DFT results

| Crystal | Space group | expt. | Functional | Remark | Total magnetic moment per atom [μB/atom] |
|---|---|---|---|---|---|
| simple cubic BaBiO3 | - | - | r2SCAN | - | 0.00 |
| CuIrO3 | P2/m | - | r2SCAN | - | 0.00 |
| triclinic In2 Pd1 Se6 Si1 | P1 | - | r2SCAN+rVV10 | - | 0.00 |
| rhombohedral Co3 Zr1 | R-3m | - | r2SCAN | - | 0.92 |
| tetragonal Ag1 Ca1 F4 | I4/mcm | - | HSE06 | - | 0.00 |
| orthorhombic Ru3 Te5 | Cmc21 | - | r2SCAN+rVV10 | - | 0.00 |
| orthorhombic Si1 Ta7 | Pmmm | - | r2SCAN | - | 0.00 |
| tetragonal Co1 O2 Sr1 | I-42d | - | r2SCAN+U | - | 0.00 |
| tetragonal Al1 O5 W1 | P-421m | - | r2SCAN+rVV10 | - | 0.00 |
| SrFe8In4V2O24 | P-3m1 | - | r2SCAN+U | - | 0.00 |
| monoclinic Mg4 N4 Ta1 | C2/m | - | r2SCAN | the magnetic order is undecided | 0.03 |
| triclinic Bi1 Fe1 Ni2 | P-1 | - | r2SCAN+rVV10 | the magnetic order is undecided | 1.07 |
| monoclinic Al1 Hf2 O3 | P21/m | - | r2SCAN | - | 0.00 |
| tetragonal Co1 Fe1 | P4/mmm | Co1 Fe1 (Pm-3m): saturation moment per atom = 2.5 μB (0 K) | OFR2 | - | 2.10 |
| InAlNbSe5 | Pc | - | r2SCAN+rVV10 | - | 0.00 |
| orthorhombic Al1 Mn1 Si2 | Cmcm | - | r2SCAN | the magnetic order is undecided | 0.65 |